Simulation summary

formula; symmetry; system; theory; remark; result
orthorhombic IrCuIn4; Fmmm, No. 69; neutral indium monovacancy, 24-atom supercell; PBEsol; -; electronic density of states near the Fermi level (within about 0.4 eV) 0.466 states/eV per atom
MgHgS2; Pna21; (100) surface, 7.1 Å film; TASK; -; CBM depth below vacuum 3.38 eV
monoclinic Zr3Si2Ge; C2/c, No. 15; -; PET-OMAD-S (machine-learned potential); -; compression modulus 131 GPa
cubic LiTaCoAl; F-43m, No. 216; (110) surface plane, film 12.5 angstroms in thickness; HSE06; -; E_vac − EF 3.52 eV
monoclinic In2Al5GaP6Sb2; Cm, No. 8; -; vdW-DF2; doubtful: it includes the strain energy of another functional's geometry; heat of formation -0.42 eV/atom
MoIrAl; Imma; (001) surface, 11.2 Å film; HSE06; -; E_vac − EF 5.06 eV
orthorhombic Sr2PtZn; Amm2, No. 38; -; r2SCAN; -; "cell length a 4.436 angstrom; unit-cell edge length b 4.524 angstrom; unit-cell edge length c 11.40 angstrom"
rock salt chromium mononitride; Fm-3m, No. 225; fluorine substituting for nitrogen, sublattice concentration 1/16; OFR2; not the ground state; "electronic density of states near the Fermi level (within about 0.4 eV) 0.603 states/eV per atom; spin polarisation near the Fermi level 44.78 %; total magnetization of the cell 35.52 Bohr magnetons; maximum spin magnetic moment on a single atom 2.609 Bohr magnetons"
MoCo2Pt; -; (100)-oriented film, around 7 angstroms thick, outermost cobalt swapped out for rhodium; LDA; doubtful; E_vac − EF 5.07 eV
NiAs-type aluminum arsenide; P63/mmc, No. 194; -; r²SCAN+SOC; -; electronic density of states near the Fermi level (within about 0.4 eV) 0.194 states/eV per atom
ScTaRuIr; F-43m; Hf substituting for Ta, 1 in 8; AM05; -; electronic density of states near the Fermi level (within about 0.4 eV) 0.805 states/eV per atom
tetragonal BaNi4Au8; I4/mmm, No. 139; -; r²SCAN+rVV10; -; electronic density of states near the Fermi level (within about 0.4 eV) 0.773 states/eV per atom